Calculated properties

| compound | space group | system | method | Bader charge of the Ce atom in charge state +1 [e] | Bader charge of the Ce atom in charge state 0 [e] |
|---|---|---|---|---|---|
| ordered In0.125Al0.875N | Cm | cerium incorporated on the indium sublattice, alloy with ordered site occupancies | DFT-r2SCAN | 2.02 | 1.77 |